Computed values

Crystal & Space group & Theory & Calculated electronic band gap [eV] & experimental value \\
\hline
In2Ge2O7 & Fd-3m & HSE06@PBE & 3.00 & In2Ge2O7 (C2/m): band gap = 4.43 eV \\
LaYAl2O6 & P-3m1 & HSE06@PBE & 5.19 & - \\